Task: estimate the r2SCAN with spin-orbit coupling result for potassium hexabromopalladate (No. 225).
Answer: ΔSO (r2SCAN+SOC) 0.283 eV, valence-band-edge spin splitting calculated with r²SCAN 0.000 meV, Rashba parameter at the VBM (r2SCAN) 0.00 eV Å, CB-edge spin splitting Δc from r2SCAN 0.000 meV and r2SCAN Rashba coefficient αR at the CBM 0.00 eV Å

Q: What does r2SCAN with spin-orbit coupling give for antifluorite dipotassium hexachloropalladate?
A: The ΔSO (r2SCAN+SOC) is 0.069 eV, the valence-band-edge spin splitting calculated with r²SCAN is 0.000 meV, the Rashba parameter at the VBM (r2SCAN) is 0.00 eV Å, the CB-edge spin splitting Δc from r2SCAN is 0.000 meV and the r2SCAN Rashba coefficient αR at the CBM is 0.00 eV Å.

Q: What does r2SCAN with spin-orbit coupling give for Cu2InAlTe4 (No. 82)?
A: The ΔSO (r2SCAN+SOC) is 0.497 eV, the valence-band-edge spin splitting calculated with r²SCAN is 0.000 meV, the Rashba parameter at the VBM (r2SCAN) is 0.01 eV Å, the CB-edge spin splitting Δc from r2SCAN is 0.000 meV and the r2SCAN Rashba coefficient αR at the CBM is 0.11 eV Å.

Task: estimate the r2SCAN with spin-orbit coupling result for KLi2LaAs2 (No. 164).
Answer: ΔSO (r2SCAN+SOC) 0.246 eV, valence-band-edge spin splitting calculated with r²SCAN 0.000 meV, Rashba parameter at the VBM (r2SCAN) 0.00 eV Å, CB-edge spin splitting Δc from r2SCAN 0.000 meV and r2SCAN Rashba coefficient αR at the CBM 0.00 eV Å

Task: estimate the r2SCAN with spin-orbit coupling result for GaAlP2 (No. 115).
Answer: ΔSO (r2SCAN+SOC) 0.070 eV, valence-band-edge spin splitting calculated with r²SCAN 0.000 meV, Rashba parameter at the VBM (r2SCAN) 0.01 eV Å, CB-edge spin splitting Δc from r2SCAN 3 meV and valley splitting Δv of the valence band edge at the r²SCAN level 0.000 meV